| Compound | Symmetry | System | Theory | Remark | Isotropic hyperfine parameter A_iso of ¹⁴N [MHz] | Dipolar hyperfine coupling T of ¹⁴N (A∥ = A_iso + 2T) [MHz] |
|---|---|---|---|---|---|---|
| wurtzite AlN | P63mc | Ca on Al's site next to Mg on Al's site, charge +1, spin 3/2, about Cs symmetry, nucleus: N with 3 Al at 1.90 to 1.95 Å and 1 Ca at 2.23 Å, 3.76 Å from the atom with the most spin, mean of 2 alike | r2SCAN on HSE06 geometries | a state with opposed spins is lower; the ground state is unsure; in a test radical the isotropic part was over 25% off the all-electron value | 13.6 | 10.9 |